DFT results

[RPBE] Sn at the Σ11 symmetric tilt grain boundary of bcc Mo with boundary plane (332) and tilt axis [1-10], 1 solute atom per 0.93 nm² (remark: the same calculation in r2SCAN missed its lab check): impurity segregation energy from substitutional solution in bulk molybdenum, energetically most favourable site (negative if bound) = -0.76 eV